Compound	Space group	Functional	Result
Rb2Mg2SeS2	C2/m	r²SCAN+rVV10	S quadrupolar coupling magnitude 3.26 MHz; maximum sulfur nuclear quadrupole resonance (NQR) frequency 1.80 MHz
BaSr2Po3	P-3m1	r²SCAN+rVV10	Sr quadrupolar coupling magnitude 2.26 MHz; maximum strontium nuclear quadrupole resonance (NQR) frequency 0.376 MHz
MgPd4Sb2	P4/mmm	DFT (r2SCAN)	Pd quadrupolar coupling magnitude 6.63 MHz; maximum palladium nuclear quadrupole resonance (NQR) frequency 1.91 MHz
KIO3	R3c	DFT (r2SCAN)	I quadrupolar coupling magnitude 888 MHz; maximum iodine nuclear quadrupole resonance (NQR) frequency 266 MHz; zz component of the O electric-field-gradient tensor in its principal axis system 14.1 ×10²¹ V/m²; O quadrupolar asymmetry parameter ηQ 0.07; O quadrupolar coupling magnitude 8.71 MHz; maximum oxygen nuclear quadrupole resonance (NQR) frequency 2.61 MHz
Ca2Ni2In	Immm	DFT (r2SCAN)	Ni quadrupolar coupling magnitude 7.16 MHz; maximum nickel nuclear quadrupole resonance (NQR) frequency 3.86 MHz; zz component of the In electric-field-gradient tensor in its principal axis system 13.5 ×10²¹ V/m²; In quadrupolar asymmetry parameter ηQ 0.41; In quadrupolar coupling magnitude 251 MHz; maximum indium nuclear quadrupole resonance (NQR) frequency 41.3 MHz
orthorhombic perovskite ScCrO3	-	r²SCAN+U	Cr quadrupolar coupling magnitude 7.03 MHz; maximum chromium nuclear quadrupole resonance (NQR) frequency 3.79 MHz
Ca2Pd4ZnSb3	P-4m2	DFT (r2SCAN)	Zn quadrupolar coupling magnitude 6.63 MHz; maximum zinc nuclear quadrupole resonance (NQR) frequency 1.99 MHz
ScZn2Ga3	Cmmm	DFT (r2SCAN)	Zn quadrupolar coupling magnitude 2.25 MHz; maximum zinc nuclear quadrupole resonance (NQR) frequency 0.652 MHz
Cu8ZnIn2	Immm	DFT (r2SCAN)	In quadrupolar coupling magnitude 160 MHz; maximum indium nuclear quadrupole resonance (NQR) frequency 25.4 MHz
InGaSn	Fmmm	DFT (r2SCAN)	Ga quadrupolar coupling magnitude 8.49 MHz; maximum gallium nuclear quadrupole resonance (NQR) frequency 4.48 MHz; zz component of the Sn electric-field-gradient tensor in its principal axis system -2.34 ×10²¹ V/m²; Sn quadrupolar asymmetry parameter ηQ 0.72
BaCaNi3Ge2	Pmma	DFT (r2SCAN)	Ca quadrupolar coupling magnitude 2.36 MHz; maximum calcium nuclear quadrupole resonance (NQR) frequency 0.458 MHz
C4H16As2N2O8	P21/c	r²SCAN+rVV10	N quadrupolar coupling magnitude 1.58 MHz; maximum nitrogen nuclear quadrupole resonance (NQR) frequency 1.53 MHz